DFT results

amorphous HfO2 with 6.7 OH groups per square nanometer and the Mo(CO)5 adsorbate left when Mo(CO)6 reacts and CO leaves, reaction Mo(CO)5* + H2 → Mo(CO)4(H2)* + CO, supercell area of 1.19 nm² | r2SCAN+rVV10 (remark: not checked against measurements; one patch of a glass that a learned potential made; the ligand could probably leave far faster unaided) | activation barrier (from the adsorbed state): 1.21 eV | transition-state energy (relative to the separated reactants): 1.10 eV